Computed values

compound & space group & functional & remark & magnetic moment per atom [μB/atom] \\
\hline
Zn3MnVN4 & P-421m & r²SCAN & - & 0.00 \\
CoPd5Si2 & Pmc21 & r²SCAN & - & 0.00 \\
HgSe2 & Pa-3 & r2SCAN+rVV10 & - & 0.00 \\
Ni2CrSe3 & Pmmn & r2SCAN+rVV10 & - & 0.00 \\
ErH2(BH4) & P-3 & r2SCAN+rVV10 & 4f moments left out & 0.00 \\
Ru3Te5 & Cmc21 & r2SCAN+rVV10 & the magnetic order is undecided & 0.02 \\
Zn5CN2 & P21 & r2SCAN+rVV10 & - & 0.00 \\
Mn2O(PO4) & C2/c & r2SCAN+U & - & 0.00 \\